| Crystal | Symmetry | Method | Shear elastic modulus [GPa] | Young's modulus E [GPa] | Lateral contraction ratio ν | Volumetric mass density [g/cm³] | Bulk modulus [GPa] | Universal elastic anisotropy (A_U) |
|---|---|---|---|---|---|---|---|---|
| MgMnTe4 | P21/c | r2SCAN+rVV10 | 27.4 | 68.3 | 0.25 | 5.76 | 44.9 | 0.01 |
| Sc2ZrFe | Cmcm | DFT-r2SCAN | 34.3 | 89.2 | 0.30 | 4.79 | 74.6 | 0.25 |